First-principles data

| Compound | Symmetry | System | Theory | Remark | Substitution energy [eV] |
|---|---|---|---|---|---|
| ZrTi2Mo | P4/mmm, #123 | vanadium dopant on a titanium site, 1/16 substitution | r2SCAN+D3(BJ) | - | 0.1 |
| stannite Cu2HgSnTe4 | - | Si_Te center, 1/16 substitution | DFT-r2SCAN | - | 1.7 |
| WSn3S4Se4 | R3m | Cl substituting for S (next to 3 Sn), 1 in 8 | TM | doubtful: it includes the strain energy of another functional's geometry | -1.1 |
| VFe6Ga | P4/mmm, #123 | Al_Ga center, 1/4 substitution | r2SCAN+rVV10 | doubtful | -0.2 |
| hexagonal tungsten silicide | - | Au_Si center, 1/18 substitution | WC | doubtful: it includes the strain energy of another functional's geometry | 1.3 |
| BiTe2 | C2/m | S substituting for Te (site 3 of 4), 1 in 24 | HSE06+D3(BJ) | - | -0.2 |
| A15 Ta3Au | - | Cr_Au center, 1/8 substitution | PET-OMat-S (machine-learned potential) | - | 0.0 |
| Pt5Pd2Zn | I4/mmm | Au substituting for Pt (next to 8 Pt and 4 Zn), 1 in 25 | PET-OMat-S (machine-learned potential) | - | 0.5 |
| MnFe3Al4 | P4/mmm, #123 | Ni_Fe center (site 2 of 2), 1/12 substitution | MACE-MPA-0 (machine-learned potential) | - | -0.7 |
| Y6P3TeSe2 | P-1, #2 | S_Se center, 1/6 substitution | DFT-r2SCAN | - | -0.3 |
| CaMg3 | P6_3/mmc, #194 | Sr_Ca center, 1/12 substitution | DFT-r2SCAN | - | 0.2 |
| Zr3Ti3Ge2P | P-62m, #189 | Nb_Ti center, 1/9 substitution | DFT-r2SCAN | - | 0.5 |
| beta1-Cu3Al | Fm-3m, #225 | Cr_Al center, 1/8 substitution | r2SCAN+rVV10 | doubtful | 1.5 |
| SrYCuS3 | Cmcm, #63 | Cd_Y center, 1/6 substitution | DFT-r2SCAN | - | 5.5 |
| TiMn2Al | Fm-3m | In substituting for Al, 1 in 8 | PET-OMat-S (machine-learned potential) | - | 1.5 |
| LaTiPO | P4/nmm, #129 | Zr_La center, 1/8 substitution | r2SCAN+SOC | - | 1.3 |
| delta-titanium(III) nitride | - | Si_Ti center, 1/27 substitution | r2SCAN+D3(BJ)-ATM | - | 3.8 |
| TaNb2MoC2 | P3m1, #156 | Sn_Ta center, 1/4 substitution | SevenNet-0 (machine-learned potential) | - | 2.7 |
| PtSi2 | Fm-3m, #225 | Zn_Pt center, 1/16 substitution | OFR2 | doubtful: it includes the strain energy of another functional's geometry | 3.4 |
| Cr4Al13Si4 | I-4m2, #119 | Ni_Si center, 1/8 substitution | DFT-PBEsol | - | 0.2 |
| A15 Nb3Pt | Pm-3n, #223 | Gd_Nb center, 1/24 substitution | DFT-PBEsol | - | 0.8 |
| sphalerite zinc telluride | - | P_Zn center, 1/16 substitution | DFT-HSE06 | doubtful: it includes the strain energy of another functional's geometry | 4.0 |
| TiRuRhAl | F-43m | Zn substituting for Al, 1 in 8 | r2SCAN+SOC | - | 1.5 |
| Ta2Mo2CN | P-3m1 | B substituting for C, 1 in 4 | DFT-HSE06 | - | 0.3 |
| Y8Ge5Sn | I-4, #82 | As_Ge center (site 1 of 2), 1/10 substitution | DFT-PBEsol | - | -1.0 |
| L12 trinickel silicide | - | Al_Ni center, 1/24 substitution | r2SCAN+rVV10 | - | -0.3 |
| Al4NP3 | R3m, #160 | Si_P center (site 3 of 3), 1/12 substitution | PET-OMat-S (machine-learned potential) | - | 2.5 |
| Cs2PbGeBr6 | I4/mmm | Cl substituting for Br, 1 in 18 | rev-vdW-DF2 | doubtful: it includes the strain energy of another functional's geometry | -0.2 |
| Mg3GaAlN4 | Cc, #9 | In_Al center, 1/4 substitution | DFT (LDA) | doubtful: it includes the strain energy of another functional's geometry | 4.0 |
| In3Al3P5Sb | P3m1 | Pb substituting for Al (site 2 of 3), 1 in 12 | r2SCAN+SOC | doubtful: it includes the strain energy of another functional's geometry | 1.8 |
| CdAl2S3Se | P1, #1 | Br_Se center, 1/5 substitution | r2SCAN+D4 | doubtful: it includes the strain energy of another functional's geometry | 1.8 |
| Sc3Cu2Al7 | C2/m, #12 | Si_Al center (6-fold site), 1/21 substitution | DFT (LDA) | doubtful: it includes the strain energy of another functional's geometry | 0.0 |